Calculated properties

DFT (r2SCAN) gives Ca3ScAu4 (P4/mmm) a nearest-neighbour Sc–Au distance of 2.91 Å and a nearest-neighbour Ca–Au distance of 3.09 Å.

DFT (r2SCAN) gives Ti8MnAl2 (Immm) an average Bader volume of Ti of 13.9 Å^3, an average Bader volume of Mn of 22.1 Å^3 and an average Bader volume of Al of 23.6 Å^3.

DFT (r2SCAN) gives La3Pt8Sb (R3m) a real permittivity ε′ at 633 nm of 6.4 and an ε2 at 633 nm of 23.

DFT (r2SCAN) predicts that PdSn3 (Cmcm) has a DOS at EF of 0.43 per eV per atom.